Simulation summary

When Ga3B4P7 (No. 119) (external pressure of 3 GPa) is calculated with r2SCAN, the cell volume per atom is 14.7 Å³ per atom. When Hf4AlC2As (P-6m2) is calculated with r2SCAN, the calculated electronic band gap is 0.00 eV. When RbK2LaBr6 (No. 146) is calculated with WC, the lowest optical phonon frequency at Γ (imaginary shown as negative) is 34.60 cm⁻¹. We ran PBEsol on CoNi3Cu2 (No. 156) and found that its lowest optical phonon frequency at Γ (imaginary shown as negative) is 71.29 cm⁻¹. When PdCuBiO (No. 129) is calculated with MS-PBEl, the cell volume per atom is 19.0 Å³ per atom. We ran r²SCAN+D3(BJ) on Ba2LaTaO6 (No. 12) (-1% isotropic strain within the (001) plane) (remark: without LO-TO splitting) and found that its highest optical phonon frequency at Γ is 797 cm⁻¹. We ran r²SCAN+D3(BJ) on AuGaSSe (No. 160) and found that its cell volume per atom is 23.6 Å³ per atom. We ran PET-OMat-S (machine-learned potential) on Hf3TiO8 (P-43m) and found that its cell volume per atom is 10.9 Å³ per atom. We ran PET-OMAD-S (machine-learned potential) on ordered Nb0.5Ta0.5SiC2 (No. 156) (-0.8% [11-20] uniaxial strain) and found that its lowest optical phonon frequency at Γ (imaginary shown as negative) is 68.98 cm⁻¹. We ran mBEEF on NbV2 (Fd-3m) and found that its density of states within about 0.2 eV of the Fermi energy is 1.397 states/eV per atom. We ran r²SCAN-L on NbCuSn (P63/mmc) and found that its cell volume per atom is 17.1 Å³ per atom. We ran HSE06 on KAsF6 (No. 148) (remark: doubtful: the cell may not be fully relaxed) and found that its calculated electronic band gap is 8.13 eV. When rocksalt LaO (No. 225) is calculated with LAK, the density of states within about 0.2 eV of the Fermi energy is 0.517 states/eV per atom and the ⟨v_F⟩ is 6.969 10⁵ m/s. When Ag2CaSnCl6 (R3) is calculated with r²SCAN+SOC, the calculated electronic band gap is 3.47 eV. We ran PBEsol on HfSnSi2CGe3 (No. 8) and found that its bulk modulus is 80 GPa. Experiment gives unstrained CuInTe2 (I-42d) a band gap of 0.96 eV (approximate). We ran GLLB-SC on chalcopyrite CuInTe2 (-1.5% biaxial strain parallel to (110), zero out-of-plane strain) and found that its calculated minimum direct band gap is 0.771 eV.